First-principles data

* individual B atom on a defect-free, free-standing trigonal prismatic (1H) WSe2 monolayer, at its deepest site: rev-vdW-DF2 on r2SCAN+rVV10 geometries (remark: a lower site may be missing) net spin moment 1 μB
* amorphous SiO2 carrying 2.1 O-bound trimethylsilyl groups and 2.1 OH on each square nanometer, etch step (*O)3Si(OSi(CH3)3) + HF(g) + HF(g) → (*O)3SiF + HF(g) + Si(CH3)3(OH)(g) (HF replacing OSi(CH3)3, with a second HF as the proton's relay), at the Si that starts bonded to O at 1.59, O at 1.61, O at 1.65 and O at 1.65 Å, whose 1.59 Å bond breaks, 1.45 nm² cell: HSE06-D3(BJ)//r2SCAN+rVV10 (remark: one patch of a glass that a learned potential made; one site of one small amorphous model; the product has a lower form) theoretical gap of the thin slab with its surface states (after the step, with any gaseous product gone) 6.50 eV, highest occupied level of the slab (after the step, with any gaseous product gone, relative to vacuum) -7.88 eV, lowest unoccupied level of the slab (after the step, with any gaseous product gone, relative to vacuum) -1.38 eV
* CoSi2 in No. 225, vacancy-mediated Ca diffusion, on Si's site, paired with a vacancy of Si, rich limits set by the pure elements or spontaneous vacancies, ignoring other compounds: r2SCAN (remark: this method missed its lab check; an upper bound; diffusion in real samples may be far faster) activation energy of diffusion with equilibrium vacancies (Co-rich) 1.93 eV, activation energy of diffusion with equilibrium vacancies (Si-rich) 2.55 eV
* aqueous conversion of [Mn(C3H2O4)(H2O)4]⁺ (octahedral, quintet, ligand bound by 2 carboxyl O) to [Mn(C3H3O4)(OH)(H2O)4]⁺ (octahedral, quintet, ligand bound by 1 carboxyl O, protonated at carboxyl O), balanced by liquid water; ligand, in any protonation state: malonate: r2SCAN-D4/SMD//B3LYP-D4 with no outer waters (remark: not checked against measurements) standard Gibbs energy change at 25 °C 25.2 kJ/mol
* Si, Ru in an interstitial position, net spin 1 μB at charge +1 and 2 μB at charge 0: HISS (remark: such values missed their lab check) relaxation energy (charge +1, from the geometry of charge 0) 0.04 eV, Huang Rhys factor (charge +1, from the geometry of charge 0) 1.6, effective phonon energy (charge +1, along the +1/0 configuration coordinate) 23 meV, relaxation energy (charge 0, from the geometry of charge +1) 0.04 eV, Huang Rhys factor (charge 0, from the geometry of charge +1) 1.6, effective phonon energy (charge 0, along the +1/0 configuration coordinate) 23 meV
* H diffusion in fcc Au (bulk): RPBE (remark: the same calculation in r2SCAN missed its lab check) migration barrier of the interstitial H 0.14 eV
* dissociation of adsorbed Mo((CH3)3CN)2Cl2 into Mo((CH3)3CN)Cl2* plus (CH3)3CN* on molybdenum ((110) facet) preloaded with 6.8 Cl per square nanometre, 1.75 nm² cell: harmonic transition-state theory on optB88-vdW//rev-vdW-DF2 (remark: the same calculation in rev-vdW-DF2 missed its lab check on clean surfaces' barriers; may be too fast, as any rise to the separated fragments isn't counted) log10 of the reaction probability per collision from the gas (300 °C, if the layer doesn't block it) 0.0
* oxidative addition RhH(CO)3(g) + Cl2(g) → RhHCl2(CO)3(g): PW6B95-D3(BJ)//ωB97X-D3(BJ) (remark: the same calculation in ωB97M-V missed its lab check on activation energies; spin-contaminated) activation enthalpy at 298 K (from separated reactants, singlet path) 72.5 kJ/mol
* freestanding (001)-oriented antipolar Pbca Hf0.5Zr0.5O2 thin film with a thickness of 6 cation layers, indexed on a 10.0 × 5.2 × 5.1 Å cell, Hf and Zr in alternate planes, bare, doped with 1 Ti for Hf per 53 Å² cell, dopants in the second cation layer: LDA on r2SCAN+rVV10 geometries (remark: the same calculation in r2SCAN+rVV10 missed its lab check; includes a lasting rearrangement of the host) segregation energy from the film's middle (negative if favorable) -0.117 eV per Ti
* decomposition of surface-bound CH3CH2CHC to surface-bound CH3CHCHC and hydrogen adatom on Pt(111): rev-vdW-DF2 (remark: not checked against measurements) reaction energy (each species adsorbed separately) 0.07 eV
* N migration (outward) at ZrSi2(021) (Si termination), axes c < a < b, the most weakly bound atom of an adsorbed layer of 9.8 N atoms/nm² (6 per cell), with the others left on the surface, from its most stable site 2.58 to 5.16 Å deep to that up to 2.58 Å deep: RPBE on rescaled rev-vdW-DF2 geometries (remark: not checked against measurements; the layer reconstructs the surface, and other reconstructions may be lower) overall barrier (without zero-point energy) 0.50 eV
* Si on Ga's site with added H near the interface of pseudomorphic Al0.25Ga0.75N on GaN(0001), 3.6 Å into the GaN from interface 1, the Ga face, (0001), of GaN against Al0.25Ga0.75N: r2SCAN (remark: one site in one model; shallow levels aren't counted; the passivant doesn't stay bonded at the defect) stable charge with the Fermi level at the VBM of GaN 2 e, stable charge with the Fermi level at the CBM of GaN 0.00 e